Simulation summary

crystal & symmetry & case & functional & remark & Griffith work of fracture after relaxation in a 1×1 in-plane cell (both fracture surfaces together) [J m-2] & rigid W$_{sep}$ (both faces together, unrelaxed) [J m-2] & maximum cohesive stress σ$_{max}$ for rigid separation, estimated at the r2SCAN+rVV10 peak position [GPa] \\
\hline
WS$_2$ & No. 194 & cleavage along the (0001) plane, 2H polytype, cut between atomic planes 3.12 Å apart, with S outermost on both sides & optB88-vdW on rescaled r2SCAN+rVV10 geometries & not checked against measurements & 0.413 & 0.413 & 1.87 \\